rev-vdW-DF2 predicts that surface-bound CHCHCHCCH on aluminum-terminated RuAl(100) has a shortest bond from adsorbate C to surface Al of 1.97 Å, a shortest bond from adsorbate C to surface Ru of 2.46 Å, a longest C-H bond length within the adsorbate of 1.14 Å and a longest C-C bond length within the adsorbate of 1.45 Å.
rev-vdW-DF2 predicts that CH<sub>2</sub>CHCH adsorbed on the Al/Ni-terminated NiAl(110) surface has a shortest bond from adsorbate C to surface Al of 2.00 Å, a shortest bond from adsorbate C to surface Ni of 2.07 Å, a longest C-H bond length within the adsorbate of 1.13 Å and a longest C-C bond length within the adsorbate of 1.47 Å.
rev-vdW-DF2 predicts that CF<sub>2</sub>CCHCCF on Al-terminated θ-CuAl<sub>2</sub>(001) has a shortest bond from adsorbate C to surface Al of 1.99 Å, a longest F-C bond length within the adsorbate of 1.41 Å, a longest C-C bond length within the adsorbate of 1.51 Å and a C-H bond length within the adsorbate of 1.10 Å.
rev-vdW-DF2 predicts that cyclo[C(CH2)CHCHCHCH] adsorbed on Al/Sc-terminated Al3Sc(111) has a shortest bond from adsorbate C to surface Al of 2.09 Å, a shortest bond from adsorbate C to surface Sc of 2.50 Å and a longest C-C bond length within the adsorbate of 1.47 Å.
rev-vdW-DF2 predicts that surface-bound CN on aluminum-terminated Al<sub>3</sub>Ti(110) has a shortest bond from adsorbate C to surface Al of 2.04 Å, a shortest bond from adsorbate C to surface Ti of 2.10 Å, a shortest bond from adsorbate N to surface Al of 1.95 Å, a shortest bond from adsorbate N to surface Ti of 2.20 Å and a C-N bond length within the adsorbate of 1.40 Å.
rev-vdW-DF2 gives CH<sub>3</sub>CH<sub>2</sub>CH/γ-TiAl(110) (Al-terminated) a shortest bond from adsorbate C to surface Al of 2.19 Å, a shortest bond from adsorbate C to surface Ti of 2.26 Å, a shortest bond from adsorbate H to surface Ti of 1.95 Å, a longest C-H bond length within the adsorbate of 1.16 Å and a longest C-C bond length within the adsorbate of 1.56 Å.